Formula	Space group	Theory	Result
Sr2Ir3AuGe4	P-4m2	r2SCAN	width of the hyperbolic frequency range 0.00 eV; ⟨ε_2^inter⟩ (800–2500 nm) 45
TaPd6Pt	I4/mmm	r2SCAN	modulus of rigidity 82.2 GPa; Young's modulus E 218 GPa; Poisson's ratio (μ) 0.32; density ρ 13.9 g/cm³; B 206 GPa; universal anisotropy 0.44
KY(NH2)4	C2/c	r2SCAN	electron effective mass along [010] 0.48 m₀; effective electron mass at 13° to the a direction 0.50 m₀; effective mass of electrons at an angle of 13° to the normal of the ab plane 0.53 m₀
BiCrWO6	P42nm	r2SCAN+U	5d orbital population per W atom (occupied states) 3.0; normalized first moment of the occupied W 5d projected density of states about the VBM -5.09 eV; 2p orbital population per O atom (occupied states) 4.9; normalized first moment of the occupied O 2p projected density of states about the VBM -3.60 eV
lithium tetraiodoindate (LiInI4)	P21/c	r2SCAN+rVV10	E_above_hull 0.0 meV atom⁻¹; cohesive energy per atom 2.55 eV per atom; density ρ 4.61 g/cm³; E_form (SOC) -0.854 eV per atom
Li2CuRhF8	Cmmm	r2SCAN+U	total magnetic moment per atom 0.00 μB per atom
Sr2Au6ZnAl	C2/m	r2SCAN	DOS at the Fermi level (SOC included) 0.38 per eV per atom
Y3GaTe2	Immm	r2SCAN+rVV10	DOS at the Fermi level (SOC included) 0.25 per eV per atom